Computed values

When the band of the antisymmetric Hf-Cl stretch of Cl bonded to Hf (mixed with the torsion of OH bonded to Si; one mode per cell) at the reacting site before the step O-HfCl3* + H → O-HfCl2* + HCl (earlier: HfCl4 binds at O-H and loses Cl as HCl) on hydroxylated (101) face of α-cristobalite SiO$_2$ with 4.9 OH nm⁻² present as single silanols (1.6 nm² per periodic cell) is calculated with rev-vdW-DF2 (remark: such values missed their lab check in r2SCAN+rVV10; less sure, as it couples to atoms that were held), the wave number (harmonic) is 353 cm⁻¹.
We ran rev-vdW-DF2 on the band of the symmetric N-H stretch of weakly hydrogen-bonded NH2 bonded to Hf and Si (2 modes per cell) at the reacting site after the step N-H* + N-Hf(NH2)3* → (N)2Hf(NH2)2* + NH3 (earlier: HfCl4 binds at N-H and loses Cl as HCl, then NH3 replaces the grafted group's Cl with NH2, releasing HCl (three times)) on β-Si3N4(0001) with 6.0 NH2 and 6.0 NH per nm² (1.5 nm² cell) (remark: such values missed their lab check in r2SCAN+rVV10; the product may have lower forms) and found that its intensity-weighted average harmonic wavenumber is 3314 cm⁻¹.
When the band of the antisymmetric C-H stretch of CH3 bonded to Si (2 modes per cell) at the reacting site after the step Ga(CH3)3(g) → Ga(CH3)2* + CH3* (at two bonded surface atoms (bare Si and bare Si)) on H-terminated Si(110) (apart from the reaction site) (1.3 nm² per periodic cell) is calculated with rev-vdW-DF2 (remark: the product may have lower forms), the intensity-weighted average harmonic wavenumber is 3019 cm⁻¹.